Calculated properties

With HSE06 hybrid DFT, we obtain for trigonal HfSSe (P3m1, #156) (+1.5% biaxial strain in the (0001) plane, other dimensions held) a computed smallest direct gap of 2.413 eV. With LDA (VWN), we obtain for a 2D sheet of TiZr2S6 (+1.2% uniaxial strain in its plane, at right angles to a shortest lattice vector) a computed smallest direct gap of 0.556 eV. With DFT-LDA, we obtain for monoclinic Sc2AlN3 (C2/m, #12) a computed smallest direct gap of 0.803 eV. Calculations on orthorhombic WMoO6 (Amm2, #38) (+2% biaxial strain in the (001) plane) with GW (G₀W₀@PBE) yield a computed smallest direct gap of 2.340 eV.